## bare r-TiO2(110) (rutile phase), surface Ti atom (bonded to 5 O, and to Cl of the adsorbate; 1.3 Å below the adsorbate-free surface's top heavy atom; one of 2 alike) beside the adsorbed product of the step Si2Cl6 → SiCl3* + SiCl3* (SiCl3 = trichlorosilyl), coverage 0.87 per nm²
PBEsol ΔSCF on r²SCAN+rVV10 geometries results
remark: its lab check passed, but had no case like this; the product may have lower forms; less sure, as electrons probably drifted into a level that the hole pulls down; less sure for a transition metal in a compound
Ti 2p3/2 CLS relative to the substrate component: -0.09 eV